DFT results

r²SCAN gives an O atom (bonded to 2 In and 1 Ga; 3.66 Å from the defect) at an O vacancy (charge +2; the missing O was bonded to 1 In, 1 Ga and 1 Zn; nearest metals Zn at 2.0 Å, In at 2.3 Å, Ga at 2.5 Å, Zn at 3.1 Å and In at 3.3 Å) in InGaZnO4 quenched into the amorphous state at 270 K ps⁻¹ (remark: such values missed their lab check; a learned potential made the glass) a quadrupole coupling C_Q of ¹⁷O of 5.83 MHz and a field-gradient asymmetry η of 0.18.